DFT results

Compound  Space group  System  Functional  Result
KLiIrCl6  P-31c  -  r²SCAN+rVV10  volume 26 Å³/atom
Sb2TeSe2  Pnma  121Sb Mössbauer effect  r²SCAN+rVV10  mean isomer shift against InSb -5.43 mm/s
CaBi2F8  C2/m  -  r2SCAN  field gradient Vzz (Ca) 4.17 ×10²¹ V/m²; field gradient's asymmetry (Ca) 0.19; quadrupole coupling size (Ca) 4.11 MHz; highest NQR line (Ca) 0.878 MHz; field gradient Vzz (Bi) 15.5 ×10²¹ V/m²; field gradient's asymmetry (Bi) 0.66
MgCoSn2V3(PO4)6  P1  -  r²SCAN+U  sizes of spin moments (with spin-orbit coupling, Co) 2.60 μB; net spin moment (with spin-orbit coupling) 8.00 μB per formula unit
C6H8CaN2O8S2  P-1  -  r²SCAN+rVV10 shifted to the HSE06 gap  onset of direct absorption at 1 per μm 3.56 eV; theoretical onset above band gap 0.02 eV; onset of direct absorption at 10 per μm 3.64 eV; direct absorption at 589 nm 0.00 per μm; efficiency of an ideal solar cell 0.5 μm thick by direct absorption 1.0 %
CoRh2Pt6  Fmmm  -  r2SCAN  sizes of spin moments (with spin-orbit coupling, Co) 2.32 μB; sizes of spin moments (with spin-orbit coupling, Rh) 0.76 μB; sizes of spin moments (with spin-orbit coupling, Pt) 0.24 μB; net spin moment (with spin-orbit coupling) 5.06 μB per formula unit
Zr6Fe2Ga  Immm  -  r2SCAN  plasma frequency 1.91 eV; rms Fermi velocity 1.78 ×10⁵ m/s; resistivity times mean free path 25.9 ×10⁻¹⁶ Ω m²; lowest plasma frequency 1.84 eV; highest plasma frequency 1.97 eV; resistivity times mean free path along best axis 23.9 ×10⁻¹⁶ Ω m²
MgAuZn  Cmcm  -  r2SCAN  quadrupole coupling size (Zn) 23.9 MHz; highest NQR line (Zn) 7.15 MHz
TaPt9Sn2  P4/mmm  -  r2SCAN  electrons per atom (filled shells, Ta 5d) 3.7; band centre from the Fermi level (filled shells, Ta 5d) -4.75 eV; electrons per atom (filled shells, Pt 5d) 9.0; band centre from the Fermi level (filled shells, Pt 5d) -4.08 eV; electrons per atom (filled shells, Sn 5s) 1.4; band centre from the Fermi level (filled shells, Sn 5s) -8.80 eV
C6H7BrClN  P-1  -  r²SCAN+rVV10  electrons per atom (filled shells, C 2p) 2.8; band centre from the valence band top (filled shells, C 2p) -4.79 eV; electrons per atom (filled shells, H 1s) 0.6; band centre from the valence band top (filled shells, H 1s) -6.44 eV; electrons per atom (filled shells, N 2p) 3.9; band centre from the valence band top (filled shells, N 2p) -8.04 eV
PaMnAsO  P4/nmm  -  r2SCAN  sizes of spin moments (with spin-orbit coupling, Pa) 0.35 μB; sizes of spin moments (with spin-orbit coupling, Mn) 3.51 μB; net spin moment (with spin-orbit coupling) 3.07 μB per formula unit
SrAs  Pbca  -  r²SCAN+rVV10  quadrupole coupling size (As) 218 MHz; highest NQR line (As) 109 MHz